Simulation summary

## SmTlSe2 in R-3m
PBEsol results
magnetic moment per atom: 1.3 Bohr magnetons per atom